Calculated properties

When the decomposition of surface-bound SiH(CH3)3 to surface-bound Si(CH3)3 and H on Mo(110) with 7.1 coadsorbed CH3 per nm² (surface cell area 1.12 nm²) is calculated with harmonic transition-state theory on rev-vdW-DF2 (remark: this method missed its lab check on clean surfaces' barriers; any barrier to entering the layer is left out; may be too fast, as any rise to the separated fragments isn't counted), the log10 of the unblocked reaction probability per gas-surface encounter at 300 °C (no blocking by the layer) is -6.2.